First-principles data

compound, symmetry, case, theory, remark, result
Ga4Al4Si3GeO20, P1, -, DFT-PBE, -, harmonic mean of the directional hole effective masses 2.644 m_e; ΔH_mix relative to GaAlGeO5 (Pc) and GaAlSiO5 (Pc) 1.373 meV/atom
Cd2SeTe, P3m1, "(11-20) surface, 4.5 Å film", HSEsol, -, IP 6.33 eV
TiCoCuAl, P4mm, "(110) surface, 6.0 Å film", DFT-PBEsol, -, surface energy γ 1.86 J/m²
Cd3ZnTeSe3, R3m, -, MS2, doubtful: it includes the strain energy of another functional's geometry, enthalpy of formation -0.52 eV atom⁻¹
orthorhombic Ag2SO4, Fddd, "(010) surface, 11.3 Å film", DFT (LDA), -, IP 6.33 eV
zinc germanium arsenide (ZnGeAs2), R3m, "(11-20)-oriented surface, 4.0 Å thick", DFT-PBEsol, -, mean distance to the closest neighbouring atom 2.368 angstrom; slab thickness d between the centres of the outermost atoms 2.842 angstrom; min. internuclear distance 2.357 angstrom
In3AlP4 (indium aluminum phosphide), Cm, "(010)-oriented surface, 8.3 Å thick", HSE06@PBE, -, IP 5.79 eV
Bi2In2As3Br3, Cm, "two-dimensional structure, number of layers: 1", PBE+D3(BJ), doubtful, electron affinity 4.85 eV
HfZrSn2S8 (hafnium zirconium tin sulfide), C222, -, DFT-r2SCAN, -, mean bond length at the Hf site for 6-fold coordination 2.534 angstrom
ZrSnSe3S, -, two-dimensional structure, DFT (LDA), doubtful: it includes the strain energy of another functional's geometry, mixing enthalpy ΔH_mix with respect to ZrSnS4 and ZrSnSe4 in the same 2D structure -5.551 meV/atom
Ta2WMoN4, Cm, -, DFT-PBEsol, -, volume per atom 12.3 Å³/atom
Al4PSb2As, Cm, -, PET-MAD-S 1.6 (machine-learned potential), -, enthalpy of formation -0.42 eV atom⁻¹